Calculated properties

crystal	space group	system	method	result	experiment
Ag₃Cu₃P₂S₈	P1	Cu interstitial	the study of a defect (r2SCAN, against HSE06's band edges)	mid-gap defect formation energy in the most favourable chemical-potential limit 1.46 eV; interstitial formation energy at mid-gap (elemental reference) 1.17 eV	-
Al₃Fe₈	R3̄m	-	r2SCAN	D_calc 6.58 g/cm^3; formation energy with respect to competing phases 25 meV per atom; E_coh 4.55 eV per atom; DOS(EF) 0.72 per eV per atom	-
LiCa4B3N6	Im-3m	neutral B vacancy	r2SCAN	change in total cell magnetization due to one vacancy 1 μB	-
CuAu-type BiLi	-	-	r2SCAN+rVV10	D_calc 7.63 g/cm^3; formation energy with respect to competing phases 11 meV per atom; E_coh 2.49 eV per atom; DOS(EF) 0.31 per eV per atom	density = 7.43 g/cm³ (tetragonal, X-ray)